DFT results

Si: silicon with 3 Si added, structure 8e9534 by r²SCAN → energy relative to the initial configuration -0.70 eV